Ag3PoF (Pm-3m) by PBEsol+SOC -> density of states N(E) averaged over approximately E_F ± 0.4 eV 0.232 states/eV per atom
triclinic IBr3 (P-1, No. 2), under an applied pressure of 3 GPa by r2SCAN+D3(BJ) (remark: without LO-TO splitting) -> highest phonon wavenumber at q = 0 (without LO–TO splitting) 233 cm-1